| compound | space group | method | result |
|---|---|---|---|
| Li₃Rh | Pm3̄n | the learned potential PET-MAD, at its own relaxed structure and not DFT's | equilibrium volume predicted by a machine-learned interatomic potential 13.48 Å^3/atom; formation energy from a machine learning potential at its own optimized geometries -0.002 eV atom⁻¹; formation energy with respect to competing phases, with relaxations and energies from the same ML interatomic potential 100 meV atom⁻¹ |
| Mg₂Ga₂N | P3̄m1 | the learned potential PET-MAD, at its own relaxed structure and not DFT's | equilibrium volume predicted by a machine-learned interatomic potential 16.75 Å^3/atom; formation energy from a machine learning potential at its own optimized geometries -0.393 eV atom⁻¹; formation energy with respect to competing phases, with relaxations and energies from the same ML interatomic potential 120 meV atom⁻¹ |
| V₃OsSi₅ | C2 | the learned potential PET-OMATPES, at its own relaxed structure and not DFT's | equilibrium volume predicted by a machine-learned interatomic potential 12.84 Å^3/atom; formation energy from a machine learning potential at its own optimized geometries -0.281 eV atom⁻¹; formation energy with respect to competing phases, with relaxations and energies from the same ML interatomic potential 239 meV atom⁻¹ |
| RaBi | Fm3̄m | the learned potential PET-MAD, at its own relaxed structure and not DFT's | equilibrium volume predicted by a machine-learned interatomic potential 52.02 Å^3/atom; formation energy from a machine learning potential at its own optimized geometries -0.656 eV atom⁻¹ |